{"compound": "InGaZnO4 in the amorphous phase", "system": "In atom (bonded to 5 O; 2.72 Å from the defect) at an O vacancy holding one H (charge +1; as H on metal; the missing O was bonded to 2 In and 1 Ga; nearest metals Ga at 1.9 Å, In at 2.1 Å, In at 2.7 Å, In at 3.5 Å and In at 3.6 Å)", "method": "LAK on r2SCAN geometries", "remark": "such values missed their lab check, which had only other elements; a learned potential made the glass", "¹¹⁵In C_Q [MHz]": -274}
{"compound": "Au_3/α-cristobalite SiO2(101) with 4.9 single Si–OH groups per nm²", "system": "unreacted with the surface", "method": "DFT (PBEsol)", "remark": "the same calculation in r2SCAN+rVV10 missed its lab check; the flat form isn't level", "energy of the heaped or upright form less the flat-lying form [eV]": -0.24}
{"compound": "a-Ga-Zn-O (cation ratio Ga:Zn = 1:2)", "system": "Zn atom (bonded to 4 O; 2.35 Å from the defect) at interstitial H (charge -1; as a hydroxyl; nearest metals Ga at 2.3 Å, Zn at 2.4 Å, Ga at 2.7 Å, Ga at 2.8 Å and Zn at 2.9 Å)", "method": "HSE06 on r2SCAN geometries", "remark": "such values missed their lab check; a learned potential made the glass; metals trap two of the electrons, and in HSE06 such forms are almost never as stable as charge +1", "zinc-67 quadrupolar coupling C_Q [MHz]": -17.9}
{"compound": "a-TiO2 with an OH site density of 4.1 sites/nm²", "system": "reaction C4H9S* → C4H8 + S* + H* at a full inhibitor layer of butanethiol (bound by BuSH + OH* → C4H9S* + H2O; 2.7 per nm²), cell footprint 1.46 nm²", "method": "r2SCAN+rVV10", "remark": "one patch of a glass that a learned potential made", "H–O separation at the saddle point for the bond that forms [angstrom]": 1.29, "dTS(S–C) of the bond cleaved in the reaction [angstrom]": 2.53, "dTS(C–H) of the bond cleaved in the reaction [angstrom]": 1.31, "lower limit of the transition-state imaginary frequency [cm-1]": 1004}
{"compound": "isolated system of two neutral copper atoms", "system": "collision: head-on, energy: CM frame, electronic state: lowest found", "method": "scalar-relativistic MP2", "remark": "not checked against measurements", "distance of closest approach at 1 eV [angstrom]": 1.674, "distance of closest approach at 3 eV [angstrom]": 1.587, "distance of closest approach at 10 eV [angstrom]": 1.420, "distance of closest approach at 100 eV [angstrom]": 0.978}
{"compound": "AlCl3 adsorbed on Si(100)-(2×1), with one NH2 and one H on each dimer, and every NH2 on the same side of the row", "system": "coverage 0.85 per nm², intact", "method": "ωB97M-V//r2SCAN+rVV10", "remark": "not checked against measurements; counts from the monomer, though the vapour can be largely dimers", "E_ads (negative for stable adsorption) [eV]": -2.15}
{"compound": "wurtzite AlN", "space_group": "P63mc", "system": "vacancy of Al next to a vacancy of N, charge -1, spin 1/2, about Cs symmetry, nucleus: Al with 3 N at 1.84 to 1.85 Å, with the most spin, mean of 2 alike", "method": "hybrid DFT (HSE06)", "aluminum-27 nuclear quadrupole coupling eQV_zz/h [MHz]": 20.3, "nuclear quadrupole coupling asymmetry η": 0.12, "spin-up minus spin-down electron count in the atom's Voronoi cell [electrons]": 0.255, "spin-up minus spin-down s occupation in the atom's PAW sphere [electrons]": 0.013, "l = 1 component of the spin population in the atom's PAW sphere [electrons]": 0.037, "d contribution to the site's PAW-sphere spin magnetisation [electrons]": 0.008}
{"compound": "monolayer MoS2, with one top S in 16 missing", "system": "etch step HBr(g) → Br (on 1 Mo) + H (on 2 Mo) (HBr splitting its H-Br bond, starting over Mo and S), 1.40 nm² cell", "method": "r2SCAN+rVV10", "qTS(Mo) of the reacting atom (Bader) [e]": 1.26, "qTS(S) of the reacting atom (Bader) [e]": -0.65, "qTS(Br) of the reacting atom (Bader) [e]": -0.44, "qTS(H) of the reacting atom (Bader) [e]": -0.23}
{"compound": "hydroxylated β-Ga2O3(010) (5.8 terminal + 5.8 bridging OH per nm²) with adsorbed O2", "system": "undissociated, 0.73 molecules/nm²", "method": "rev-vdW-DF2//r2SCAN+rVV10", "remark": "not checked against measurements", "E_ads (negative for stable adsorption) [eV]": -0.13}
{"compound": "unsupported (100) nanosheet comprising 6 cationic layers of antipolar Pbca-HfO2", "system": "indexing cell 10.0 × 5.2 × 5.0 Å, biaxial strain: -3%, adsorbates: none", "method": "r2SCAN+rVV10", "remark": "not checked against measurements; it may have no barrier to the lower form; only metastable", "layer-averaged cation Bader charge (cation layer 1 from the surface, mean of top and bottom) [e]": 2.58, "layer-averaged cation Bader charge (cation layer 2 from the surface, mean of top and bottom) [e]": 2.64, "layer-averaged cation Bader charge (cation layer 3 from the surface, mean of top and bottom) [e]": 2.65}
{"compound": "3-atom W cluster on the Cu(100) surface", "system": "most stable horizontal arrangement", "method": "r2SCAN+rVV10", "minimum W-W interatomic distance in the cluster [angstrom]": 2.34, "d_min to surface Cu [angstrom]": 2.48, "overall charge state of the cluster from Bader charge analysis [e]": 0.62, "cluster-projected net spin moment, Hirshfeld scheme [Bohr magnetons]": 0.0, "adhesion energy relative to the free cluster frozen in its supported geometry (positive = bound) [eV]": 8.73}
{"compound": "Mo(110) with one threefold-site O atom per two top-layer Mo atoms (2×1 periodicity)", "system": "C atom (bonded to O and Ru, and to 3 Mo of the surface) of intact adsorbed tricarbonyl(2,3-dimethylbutadiene)ruthenium, coverage 0.89 × 10¹⁴ cm⁻²", "method": "RPBE ΔSCF on r2SCAN+rVV10 geometries", "remark": "not checked against measurements; at best metastable, as a reacted form is lower", "shift in carbon 1s binding energy, after adding the work function of the surface without adsorbates, from that of carbon bonded to oxygen and ruthenium in Ru(dmbd)(CO)3 vapor [eV]": -3.14}
{"compound": "reaction IrCp(CO)2(g) + 5/2 N2H4(g) → Ir(s) + 5 HCN(g) + 2 CO(g) + 5 H2(g)", "method": "r2SCAN+rVV10//rev-vdW-DF2", "remark": "this method missed its lab check, putting depositions too far uphill", "ΔE_rxn (electronic) [eV]": 7.32, "reaction free energy at 200 °C with each gas at 1 bar [eV]": 0.07, "reaction free energy at 300 °C with each gas at 1 bar [eV]": -1.12, "reaction free energy at 400 °C with each gas at 1 bar [eV]": -2.33}
{"compound": "Ga0.75Sc0.25N with 8.33% cation-site Al doping in the layered-hexagonal (h-BN-type) phase, layers held planar", "system": "cell and ions relaxed to zero stress, single Ga32Sc12Al4N48 SQS cell", "method": "r2SCAN+rVV10", "mean atomic charge of Ga from Bader analysis [e]": 1.68, "mean atomic charge of Al from Bader analysis [e]": 2.51, "mean atomic charge of Sc from Bader analysis [e]": 1.90, "mean atomic charge of N from Bader analysis [e]": -1.81}
{"compound": "gaseous TaF5(PMe3)⁻", "system": "doublet, anion of: pentafluoro(trimethylphosphine)tantalum", "method": "ωB97X-D3(BJ)", "highest F Hirshfeld spin population": 0.06, "Hirshfeld spin on the P(CH3)3 fragment": 0.14}
{"compound": "hydroxylated α-Al2O3(0001), with 15.3 bridging OH per nm²", "system": "O atom (in C2H6AlO3; bonded to C and O; accepting an H bond from O) of the adsorbed product of the step O-AlMe2* + O3 → O-AlMe(CH2-OOOH)* (earlier: AlMe3 monomer binds at O-H and loses Me as CH4), coverage 0.73 per nm²", "method": "HSE06 ΔSCF on r2SCAN+rVV10 geometries", "remark": "not checked against measurements; the product may have lower forms; less sure, as electrons probably drifted into a level that the hole pulls down", "O 1s BE shift (reference: O attached to O in O3 vapor) [eV]": -4.11}